Calculated properties

ZrTiRu2Rh2Al2 (R3m), temperature: 300
functional: DFT-r2SCAN
share of the heat-carrying phonons' scattering that is by four-phonon collisions at 300 K by the Boltzmann equation in r2SCAN: 3.0 %
free path beyond which half of the heat is carried at 300 K by the Boltzmann equation in r2SCAN: 55.9 nm

thorium iron antimonide ThFe4Sb12 (Im-3), temperature: 300
functional: DFT-r2SCAN
share of the heat-carrying phonons' scattering that is by four-phonon collisions at 300 K by the Boltzmann equation in r2SCAN: 7.0 %

CrSiP2ON5 (Cm), temperature: 300, grain: 20
functional: DFT-r2SCAN
share of the heat-carrying phonons' scattering that is by four-phonon collisions at 300 K by the Boltzmann equation in r2SCAN: 2.6 %
free path beyond which half of the heat is carried at 300 K by the Boltzmann equation in r2SCAN: 174.3 nm

lepidocrocite (iron(III) oxide-hydroxide) (Cmc21), temperature: 300
functional: r2SCAN+rVV10
share of the heat-carrying phonons' scattering that is by four-phonon collisions at 300 K by the Boltzmann equation in r2SCAN: 7.4 %
free path beyond which half of the heat is carried at 300 K by the Boltzmann equation in r2SCAN: 61.6 nm

zinc cobalt sulfide ZnCoS2 (P-4m2), temperature: 300
functional: r2SCAN+rVV10
share of the heat-carrying phonons' scattering that is by four-phonon collisions at 300 K by the Boltzmann equation in r2SCAN: 20.2 %
free path beyond which half of the heat is carried at 300 K by the Boltzmann equation in r2SCAN: 415.9 nm

indium chromium oxide InCrO3 (R-3), temperature: 300
functional: DFT-r2SCAN
share of the heat-carrying phonons' scattering that is by four-phonon collisions at 300 K by the Boltzmann equation in r2SCAN: 3.0 %
free path beyond which half of the heat is carried at 300 K by the Boltzmann equation in r2SCAN: 130.1 nm

rubidium molybdenum fluoride RbMoF4 (P21/c), temperature: 300
functional: DFT-r2SCAN
share of the heat-carrying phonons' scattering that is by four-phonon collisions at 300 K by the Boltzmann equation in r2SCAN: 25.3 %
free path beyond which half of the heat is carried at 300 K by the Boltzmann equation in r2SCAN: 3.4 nm

MgBeMn2Ga3AlMo3O16 (P3m1), temperature: 300
functional: DFT-r2SCAN
share of the heat-carrying phonons' scattering that is by four-phonon collisions at 300 K by the Boltzmann equation in r2SCAN: 4.0 %
free path beyond which half of the heat is carried at 300 K by the Boltzmann equation in r2SCAN: 104.8 nm

calcium lead zirconium oxide Ca5Pb3Zr8O24 (Pmc21), temperature: 300
functional: DFT-r2SCAN
share of the heat-carrying phonons' scattering that is by four-phonon collisions at 300 K by the Boltzmann equation in r2SCAN: 22.3 %
free path beyond which half of the heat is carried at 300 K by the Boltzmann equation in r2SCAN: 1.4 nm

RuBeSi (I4mm), temperature: 300, grain: 20
functional: DFT-r2SCAN
share of the heat-carrying phonons' scattering that is by four-phonon collisions at 300 K by the Boltzmann equation in r2SCAN: 2.0 %
free path beyond which half of the heat is carried at 300 K by the Boltzmann equation in r2SCAN: 48.2 nm

strontium tellurite (Pbcn), temperature: 300
functional: DFT-r2SCAN
share of the heat-carrying phonons' scattering that is by four-phonon collisions at 300 K by the Boltzmann equation in r2SCAN: 32.0 %
free path beyond which half of the heat is carried at 300 K by the Boltzmann equation in r2SCAN: 3.7 nm

gadolinium ruthenium zinc boride GdRuZnB6 (Pbam), temperature: 300
functional: DFT-r2SCAN
share of the heat-carrying phonons' scattering that is by four-phonon collisions at 300 K by the Boltzmann equation in r2SCAN: 15.3 %
free path beyond which half of the heat is carried at 300 K by the Boltzmann equation in r2SCAN: 20.0 nm
rise in the lattice thermal conductivity in r2SCAN at 300 K with one isotope of each element: 15.3 %

tantalum monophosphide (I41md), temperature: 300
functional: DFT-r2SCAN
share of the heat-carrying phonons' scattering that is by four-phonon collisions at 300 K by the Boltzmann equation in r2SCAN: 23.7 %
free path beyond which half of the heat is carried at 300 K by the Boltzmann equation in r2SCAN: 582.6 nm

tin iridium oxide Sn2IrO6 (P42/mnm), temperature: 300
functional: DFT-r2SCAN
share of the heat-carrying phonons' scattering that is by four-phonon collisions at 300 K by the Boltzmann equation in r2SCAN: 3.6 %
free path beyond which half of the heat is carried at 300 K by the Boltzmann equation in r2SCAN: 106.2 nm
rise in the lattice thermal conductivity in r2SCAN at 300 K with one isotope of each element: 4.3 %

tantalum carbosulfide (P3m1), temperature: 300
functional: r2SCAN+rVV10
share of the heat-carrying phonons' scattering that is by four-phonon collisions at 300 K by the Boltzmann equation in r2SCAN: 3.5 %
free path beyond which half of the heat is carried at 300 K by the Boltzmann equation in r2SCAN: 152.9 nm

TiTaRu4AlSi (P4/mmm), temperature: 300
functional: DFT-r2SCAN
share of the heat-carrying phonons' scattering that is by four-phonon collisions at 300 K by the Boltzmann equation in r2SCAN: 3.5 %
free path beyond which half of the heat is carried at 300 K by the Boltzmann equation in r2SCAN: 40.0 nm

Y-Ta-Ru-Sn compound YTaRu4Sn2 (P4/mmm), temperature: 300
functional: DFT-r2SCAN
share of the heat-carrying phonons' scattering that is by four-phonon collisions at 300 K by the Boltzmann equation in r2SCAN: 7.0 %
free path beyond which half of the heat is carried at 300 K by the Boltzmann equation in r2SCAN: 26.4 nm
rise in the lattice thermal conductivity in r2SCAN at 300 K with one isotope of each element: 12.2 %

LuMn4CuBe9As10 (Cm), temperature: 300
functional: DFT-r2SCAN
share of the heat-carrying phonons' scattering that is by four-phonon collisions at 300 K by the Boltzmann equation in r2SCAN: 11.1 %
free path beyond which half of the heat is carried at 300 K by the Boltzmann equation in r2SCAN: 29.9 nm

CuB6Se2 (C2/c), temperature: 300
functional: DFT-r2SCAN
share of the heat-carrying phonons' scattering that is by four-phonon collisions at 300 K by the Boltzmann equation in r2SCAN: 6.8 %
free path beyond which half of the heat is carried at 300 K by the Boltzmann equation in r2SCAN: 8.3 nm

cesium nickel tungsten oxide Cs2Ni2W3O12 (P213), temperature: 300
functional: DFT-r2SCAN
share of the heat-carrying phonons' scattering that is by four-phonon collisions at 300 K by the Boltzmann equation in r2SCAN: 22.0 %
free path beyond which half of the heat is carried at 300 K by the Boltzmann equation in r2SCAN: 22.1 nm

La4Bi2Mn2O4Te (I4/mmm), temperature: 300
functional: DFT-r2SCAN
share of the heat-carrying phonons' scattering that is by four-phonon collisions at 300 K by the Boltzmann equation in r2SCAN: 9.0 %
free path beyond which half of the heat is carried at 300 K by the Boltzmann equation in r2SCAN: 15.6 nm

Au6Sn7Si3P12 (R3), temperature: 300
functional: r2SCAN+rVV10
share of the heat-carrying phonons' scattering that is by four-phonon collisions at 300 K by the Boltzmann equation in r2SCAN: 19.3 %
free path beyond which half of the heat is carried at 300 K by the Boltzmann equation in r2SCAN: 2.1 nm

thallium barium silver telluride TlBa6Ag3Te14 (P63/mcm), temperature: 300
functional: r2SCAN+rVV10
share of the heat-carrying phonons' scattering that is by four-phonon collisions at 300 K by the Boltzmann equation in r2SCAN: 13.5 %
free path beyond which half of the heat is carried at 300 K by the Boltzmann equation in r2SCAN: 19.2 nm

CuGe2O5 (Pmma), temperature: 300
functional: r2SCAN+rVV10
share of the heat-carrying phonons' scattering that is by four-phonon collisions at 300 K by the Boltzmann equation in r2SCAN: 13.9 %
free path beyond which half of the heat is carried at 300 K by the Boltzmann equation in r2SCAN: 23.7 nm